Compound & Theory & Remark & Result & experiment \\
\hline
β-Al1.25In0.25Ga0.5O3–β-AlInxGa1−xO3 (x = 0.25) heterointerface (substrate: β-Al1.25In0.25Ga0.5O3(001)) & a dielectric-dependent hybrid+SOC & - & conduction band offset (β-AlIn0.25Ga0.75O3 relative to β-Al1.25In0.25Ga0.5O3) -0.151 eV; calculated energy gap of β-Al1.25In0.25Ga0.5O3 6.00 eV; calculated energy gap of β-AlIn0.25Ga0.75O3 5.79 eV & - \\
MgTe–MgS1−xTex (x = 0.625) heterointerface (substrate: MgS0.1875Te0.8125(001)) & HSE06+SOC & - & conduction band offset (MgS0.375Te0.625 relative to MgTe) -0.384 eV; valence band offset (MgTe relative to MgS0.375Te0.625) 0.135 eV; calculated energy gap of MgTe 3.02 eV; calculated energy gap of MgS0.375Te0.625 2.77 eV & - \\
GaSb–Cd0.625Mg0.375S0.1875Se0.8125 heterointerface (substrate: GaSb(110)) & HSE06+SOC & this method failed a lab check: barrier for electrons & conduction band offset (Cd0.625Mg0.375S0.1875Se0.8125 relative to GaSb) -0.398 eV & - \\
Si–Ge heterointerface (substrate: Si(001)) & HSE06+SOC & - & conduction band offset (Ge relative to Si) 0.394 eV; valence band offset (Si relative to Ge) -1.06 eV; calculated energy gap of Si 1.12 eV; calculated energy gap of Ge 0.457 eV & the interface of Si with Ge: conduction band offset 0.15 eV (Si's edge is the higher, 298 K, n-n heterojunction, Ge grown on cleaved Si, current-voltage), valence band offset 0.4 eV (Ge's edge is the higher, inferred from common Al2O3 conduction band reference, not a direct heterojunction, internal photoemission) \\
In0.0625Al0.8125Ga0.125As0.9375Sb0.0625–GaAs heterointerface (substrate: GaAs(001)) & HSE06+SOC & - & conduction band offset (GaAs relative to In0.0625Al0.8125Ga0.125As0.9375Sb0.0625) -0.157 eV; valence band offset (In0.0625Al0.8125Ga0.125As0.9375Sb0.0625 relative to GaAs) -0.309 eV; calculated energy gap of In0.0625Al0.8125Ga0.125As0.9375Sb0.0625 1.77 eV; calculated energy gap of GaAs 1.30 eV & - \\
KxNa1−xTaO3 (x = 0.5)–KNbO3 heterointerface (substrate: K0.5Na0.5TaO3(001)) & a dielectric-dependent hybrid+SOC & this method failed a lab check: barrier for electrons & conduction band offset (KNbO3 relative to K0.5Na0.5TaO3) -0.802 eV & - \\
InP–In0.75Ga0.25As0.3125P0.6875 heterointerface (substrate: In0.75Ga0.25As0.3125P0.6875(001)) & HSE06+SOC & - & conduction band offset (In0.75Ga0.25As0.3125P0.6875 relative to InP) -0.0937 eV; valence band offset (InP relative to In0.75Ga0.25As0.3125P0.6875) -0.137 eV; calculated energy gap of InP 1.40 eV; calculated energy gap of In0.75Ga0.25As0.3125P0.6875 1.17 eV & - \\
In0.25Ga0.75As/Al0.125Ga0.875As on GaAs(001) & HSE06+SOC & - & conduction band offset (Al0.125Ga0.875As relative to In0.25Ga0.75As) 0.309 eV; valence band offset (In0.25Ga0.75As relative to Al0.125Ga0.875As) 0.181 eV; calculated energy gap of In0.25Ga0.75As 0.950 eV; calculated energy gap of Al0.125Ga0.875As 1.44 eV & - \\